Calculated properties

Calculations on W3P2N in R32 with PBEsol yield a longitudinal wave velocity of the polycrystalline aggregate of 5.551 km/s, a polycrystalline shear wave velocity of 2.689 km/s and a Debye temperature from elastic wave velocities of 383.0 K. With HSE06, we obtain for Sn2Mo2LaC in P4/mmm a B0 of 149 GPa. Calculations on CuKO in I4/mmm with HISS (remark: without LO-TO splitting) yield a highest-frequency Γ mode without LO–TO splitting of 617 1/cm. With r²SCAN, we obtain for HfYN2 in R-3m a basal-plane resistivity scaling figure of merit (ρ0λ) of 12.49 10⁻¹⁶ Ω m² and a ρ × λ parallel to the c axis of 10.81 10⁻¹⁶ Ω m². Calculations on PtTaS3Se in P3m1 with HSE06+D3(BJ) (remark: doubtful: the cell is unstable against strain in DFT) yield a B0 of 60 GPa. With TM, we obtain for ScZr5 in P-62m a density of states within about 0.2 eV of the Fermi energy of 0.735 states/eV per atom. Calculations on ScAsO3 in R3m with PBEsol yield an electron effective mass of 1.10 mₑ. With PET-OMat-S (machine-learned potential), we obtain for Ag2ZnSiS4 in I-4 (remark: without LO-TO splitting) a highest-frequency Γ mode without LO–TO splitting of 470 1/cm. With r2SCAN+D3(BJ), we obtain for Al3GaYN5 in Imm2 a calculated Eg^dir of 2.599 eV. Calculations on SrZn5 in P6/mmm with HSE06 yield a density of states within about 0.2 eV of the Fermi energy of 0.403 states/eV per atom. Calculations on ordered LiIn0.5Ga0.5Se2 in I-4 with PBEsol (remark: without LO-TO splitting) yield a highest-frequency Γ mode without LO–TO splitting of 357 1/cm. Calculations on Al4N3P in P-43m (at 8 GPa) with r²SCAN yield a volume of 12.0 A^3/atom. With HSE06, we obtain for ordered KBa0.5Sr0.5I3 in R3 (-1.5% biaxial strain in the (0001) plane) a calculated Eg of 5.17 eV. Calculations on SnLaSbSe6 in P312 with PBEsol yield a B0 of 52 GPa. Calculations on Ga2S3 in I4_1md with PBEsol yield an enthalpy of formation of -0.68 eV per atom. Measurements on Ga2S3 (Cc) find a formation enthalpy of -122.8 kcal/mol (298 K). Calculations on Al2Ru in P4/mmm with PBEsol yield an enthalpy of formation of -0.47 eV per atom. With rVV10, we obtain for CuAu-ordered AlCuSe2 (-0.8% uniaxial strain along [110]) (remark: without LO-TO splitting) a highest-frequency Γ mode without LO–TO splitting of 353 1/cm. Calculations on SnPdF6 in R-3 with r²SCAN (remark: doubtful: two programs disagree under PBEsol) yield a cell length a of 5.274 Å. With PBEsol, we obtain for MgAgAsS4 in I-4 a C13 of 25.66 GPa, a C33 of 39.69 GPa, a C44 of 20.28 GPa, a ν_VRH of 0.284, a longitudinal wave velocity of the polycrystalline aggregate of 3.991 km/s and a polycrystalline shear wave velocity of 2.191 km/s. Calculations on SnTiS4 in I-4 with r2SCAN+rVV10 yield an electron effective mass of 0.68 mₑ. With PET-MAD-S 1.6 (machine-learned potential), we obtain for Cu3AuSc4 in P4/mmm a lowest optical phonon frequency at Γ (imaginary shown as negative) of 28.78 1/cm. Calculations on ordered Hf0.75Zr0.25Cl2 in R3m with HSE06+D3 yield a mass per unit volume of 5.971 g/cm^3, a nearest-neighbor distance averaged over all atoms of 2.560 Å, a cell length a of 6.646 Å, a lattice parameter c of 19.85 Å, a mean separation ⟨d⟩ between zirconium and its 6 closest neighbors of 2.585 Å and a mean separation ⟨d⟩ between hafnium and its 6 closest neighbors of 2.559 Å. With PBEsol, we obtain for CaSiF6 in Fm-3m (on the lattice of CaTiF6) (remark: without LO-TO splitting) a highest-frequency Γ mode without LO–TO splitting of 643 1/cm. Calculations on CrV3 in P4/mmm with WC yield a volume of 12.5 A^3/atom.